DFT results

When Nb4MoRh (P2/m) is calculated with r2SCAN, the unscreened plasma energy of free electrons is 4.04 eV, the least unscreened plasma energy over polarisations is 3.71 eV, the lowest plasmon is 11.39 eV, the plasmonic quality −ε1/ε2 at 633 nm is 0.40, the sunlight absorbed by an opaque piece is 32 % and the daylight through a 10 nm film is 15 %.
When Ta3MoMn2 (P4/mmm) is calculated with r2SCAN, the unscreened plasma energy of free electrons is 5.21 eV, the least unscreened plasma energy over polarisations is 4.49 eV, the lowest plasmon is 22.18 eV, the sunlight absorbed by an opaque piece is 41 %, the daylight through a 10 nm film is 13 % and the width of hyperbolic range is 0.00 eV.
When Sc3SnTe2 (C2/m) is calculated with r2SCAN+rVV10, the unscreened plasma energy of free electrons is 3.54 eV, the least unscreened plasma energy over polarisations is 3.45 eV, the lowest plasmon is 15.98 eV, the sunlight absorbed by an opaque piece is 58 %, the daylight through a 10 nm film is 38 % and the width of hyperbolic range is 0.00 eV.
We ran r2SCAN on HfGa2 (I41/amd) and found that its unscreened plasma energy of free electrons is 4.25 eV, its least unscreened plasma energy over polarisations is 3.57 eV, its lowest plasmon is 15.98 eV, its sunlight absorbed by an opaque piece is 41 %, its daylight through a 10 nm film is 16 % and its width of hyperbolic range is 0.00 eV.
When Ca2Ni3AlSi4 (P-4m2) is calculated with r2SCAN, the unscreened plasma energy of free electrons is 4.97 eV, the least unscreened plasma energy over polarisations is 3.74 eV, the lowest plasmon is 16.40 eV, the plasmonic quality −ε1/ε2 at 633 nm is 0.29, the sunlight absorbed by an opaque piece is 42 % and the daylight through a 10 nm film is 42 %.
We ran r2SCAN on VIrSi (P-6m2) and found that its unscreened plasma energy of free electrons is 4.21 eV, its least unscreened plasma energy over polarisations is 3.33 eV, its lowest plasmon is 22.26 eV, its sunlight absorbed by an opaque piece is 45 %, its daylight through a 10 nm film is 21 % and its width of hyperbolic range is 0.00 eV.
We ran r2SCAN on YSc2Zn6 (P6/mmm) and found that its unscreened plasma energy of free electrons is 5.20 eV, its least unscreened plasma energy over polarisations is 4.42 eV, its lowest plasmon is 13.69 eV, its plasmonic quality −ε1/ε2 at 633 nm is 0.55, its sunlight absorbed by an opaque piece is 40 % and its daylight through a 10 nm film is 43 %.
When Ti4Se5S (C2/m) is calculated with r2SCAN, the unscreened plasma energy of free electrons is 2.43 eV, the least unscreened plasma energy over polarisations is 1.29 eV, the lowest plasmon is 20.25 eV, the plasmonic quality −ε1/ε2 at 633 nm is 0.04, the sunlight absorbed by an opaque piece is 51 % and the daylight through a 10 nm film is 42 %.
We ran r2SCAN on SrMg2AuSi (I4mm) and found that its unscreened plasma energy of free electrons is 4.67 eV, its least unscreened plasma energy over polarisations is 3.89 eV, its lowest plasmon is 11.51 eV, its sunlight absorbed by an opaque piece is 46 %, its daylight through a 10 nm film is 21 % and its width of hyperbolic range is 0.00 eV.
We ran r2SCAN on TaVW2 (F-43m) and found that its unscreened plasma energy of free electrons is 7.42 eV, its lowest plasmon is 15.51 eV, its sunlight absorbed by an opaque piece is 37 %, its daylight through a 10 nm film is 19 % and its mean interband ε2 from 800 to 2500 nm is 23.
We ran r2SCAN on anti-CdI2-type Ti2O and found that its unscreened plasma energy of free electrons is 3.80 eV, its least unscreened plasma energy over polarisations is 3.19 eV, its lowest plasmon is 6.72 eV, its sunlight absorbed by an opaque piece is 47 %, its daylight through a 10 nm film is 27 % and its width of hyperbolic range is 0.00 eV.
We ran r2SCAN on TaPdAu4 (C2/m) and found that its unscreened plasma energy of free electrons is 4.02 eV, its least unscreened plasma energy over polarisations is 3.74 eV, its lowest plasmon is 22.21 eV, its sunlight absorbed by an opaque piece is 45 %, its daylight through a 10 nm film is 23 % and its width of hyperbolic range is 0.00 eV.
When Y3Ir2PdSn3 (P-62m) is calculated with r2SCAN, the unscreened plasma energy of free electrons is 3.73 eV, the least unscreened plasma energy over polarisations is 2.59 eV, the lowest plasmon is 14.45 eV, the sunlight absorbed by an opaque piece is 47 %, the daylight through a 10 nm film is 28 % and the width of hyperbolic range is 0.00 eV.
When HfTiPd (P4/nmm) is calculated with r2SCAN, the unscreened plasma energy of free electrons is 4.28 eV, the least unscreened plasma energy over polarisations is 3.50 eV, the lowest plasmon is 13.53 eV, the plasmonic quality −ε1/ε2 at 633 nm is 0.42, the sunlight absorbed by an opaque piece is 40 % and the daylight through a 10 nm film is 24 %.
We ran r2SCAN on CePt (Cmcm) and found that its unscreened plasma energy of free electrons is 4.59 eV, its least unscreened plasma energy over polarisations is 4.09 eV, its sunlight absorbed by an opaque piece is 47 %, its daylight through a 10 nm film is 29 % and its mean interband ε2 from 800 to 2500 nm is 17.
We ran r2SCAN on Zr4SiTe2 (I4/mcm) and found that its unscreened plasma energy of free electrons is 1.85 eV, its least unscreened plasma energy over polarisations is 1.47 eV, its lowest plasmon is 18.03 eV, its sunlight absorbed by an opaque piece is 50 %, its daylight through a 10 nm film is 30 % and its width of hyperbolic range is 0.00 eV.
When Ca2Ni6P3 (P-62m) is calculated with r2SCAN, the unscreened plasma energy of free electrons is 2.79 eV, the least unscreened plasma energy over polarisations is 2.73 eV, the lowest plasmon is 16.66 eV, the plasmonic quality −ε1/ε2 at 633 nm is 0.22, the sunlight absorbed by an opaque piece is 41 % and the daylight through a 10 nm film is 24 %.
We ran r2SCAN on YPd2Al2 (P4/nmm) and found that its unscreened plasma energy of free electrons is 5.22 eV, its least unscreened plasma energy over polarisations is 4.18 eV, its lowest plasmon is 13.89 eV, its plasmonic quality −ε1/ε2 at 633 nm is 1.3, its sunlight absorbed by an opaque piece is 30 % and its daylight through a 10 nm film is 47 %.
We ran r2SCAN on Zr8Pd3Au (P4/mmm) and found that its unscreened plasma energy of free electrons is 3.84 eV, its least unscreened plasma energy over polarisations is 2.97 eV, its lowest plasmon is 12.74 eV, its plasmonic quality −ε1/ε2 at 633 nm is 0.22, its sunlight absorbed by an opaque piece is 39 % and its daylight through a 10 nm film is 18 %.
When Ba2La3S6 (C2/m) is calculated with r2SCAN+rVV10, the unscreened plasma energy of free electrons is 2.24 eV, the least unscreened plasma energy over polarisations is 2.14 eV, the lowest plasmon is 1.05 eV, the interband onset is 3.18 eV, the width of clear window above plasmon is 2.13 eV and the sunlight absorbed by an opaque piece is 80 %.
When La2Ag4Ga3Al (P-4m2) is calculated with r2SCAN, the unscreened plasma energy of free electrons is 4.91 eV, the least unscreened plasma energy over polarisations is 4.54 eV, the lowest plasmon is 11.88 eV, the plasmonic quality −ε1/ε2 at 633 nm is 0.50, the sunlight absorbed by an opaque piece is 37 % and the daylight through a 10 nm film is 33 %.
When W4Ir5Ga (P4/mmm) is calculated with r2SCAN, the unscreened plasma energy of free electrons is 6.33 eV, the least unscreened plasma energy over polarisations is 5.24 eV, the sunlight absorbed by an opaque piece is 39 %, the daylight through a 10 nm film is 15 %, the width of hyperbolic range is 0.00 eV and the mean interband ε2 from 800 to 2500 nm is 28.
We ran r2SCAN on CaLaCuAg (F-43m) and found that its unscreened plasma energy of free electrons is 4.37 eV, its lowest plasmon is 10.82 eV, its sunlight absorbed by an opaque piece is 42 %, its daylight through a 10 nm film is 37 % and its mean interband ε2 from 800 to 2500 nm is 28.
When Sc2Pt3Cu2 (C2/m) is calculated with r2SCAN, the unscreened plasma energy of free electrons is 4.88 eV, the least unscreened plasma energy over polarisations is 4.07 eV, the lowest plasmon is 11.10 eV, the plasmonic quality −ε1/ε2 at 633 nm is 0.33, the sunlight absorbed by an opaque piece is 41 % and the daylight through a 10 nm film is 30 %.
We ran r2SCAN on La2Pd4InAl3 (P-4m2) and found that its unscreened plasma energy of free electrons is 4.29 eV, its least unscreened plasma energy over polarisations is 2.77 eV, its lowest plasmon is 11.99 eV, its plasmonic quality −ε1/ε2 at 633 nm is 0.86, its sunlight absorbed by an opaque piece is 34 % and its daylight through a 10 nm film is 39 %.
When Sc6Zn2In (Immm) is calculated with r2SCAN, the unscreened plasma energy of free electrons is 1.70 eV, the least unscreened plasma energy over polarisations is 0.99 eV, the lowest plasmon is 13.10 eV, the plasmonic quality −ε1/ε2 at 633 nm is 0.39, the sunlight absorbed by an opaque piece is 43 % and the daylight through a 10 nm film is 37 %.
We ran r2SCAN on La2ZnIn3 (Fmmm) and found that its unscreened plasma energy of free electrons is 3.13 eV, its least unscreened plasma energy over polarisations is 3.05 eV, its lowest plasmon is 11.88 eV, its plasmonic quality −ε1/ε2 at 633 nm is 0.20, its sunlight absorbed by an opaque piece is 46 % and its daylight through a 10 nm film is 30 %.
We ran r2SCAN on SrIrSn5 (P4/mmm) and found that its unscreened plasma energy of free electrons is 4.01 eV, its least unscreened plasma energy over polarisations is 3.87 eV, its lowest plasmon is 13.81 eV, its plasmonic quality −ε1/ε2 at 633 nm is 0.09, its sunlight absorbed by an opaque piece is 38 % and its daylight through a 10 nm film is 18 %.
We ran r2SCAN on Pd2CuGa6 (P-3m1) and found that its unscreened plasma energy of free electrons is 7.31 eV, its least unscreened plasma energy over polarisations is 6.07 eV, its lowest plasmon is 14.64 eV, its plasmonic quality −ε1/ε2 at 633 nm is 0.90, its sunlight absorbed by an opaque piece is 23 % and its daylight through a 10 nm film is 26 %.
When MgCu4Ge2 (R-3m) is calculated with r2SCAN, the unscreened plasma energy of free electrons is 6.14 eV, the least unscreened plasma energy over polarisations is 4.55 eV, the lowest plasmon is 15.24 eV, the plasmonic quality −ε1/ε2 at 633 nm is 0.59, the sunlight absorbed by an opaque piece is 33 % and the daylight through a 10 nm film is 33 %.
When Ta3MnGa2C2 (P3m1) is calculated with r2SCAN, the unscreened plasma energy of free electrons is 3.79 eV, the least unscreened plasma energy over polarisations is 2.39 eV, the lowest plasmon is 21.06 eV, the sunlight absorbed by an opaque piece is 46 %, the daylight through a 10 nm film is 25 % and the width of hyperbolic range is 0.00 eV.
We ran r2SCAN on beta-TiPt and found that its unscreened plasma energy of free electrons is 6.27 eV, its lowest plasmon is 11.23 eV, its plasmonic quality −ε1/ε2 at 633 nm is 0.58, its sunlight absorbed by an opaque piece is 37 %, its daylight through a 10 nm film is 54 % and its mean interband ε2 from 800 to 2500 nm is 35.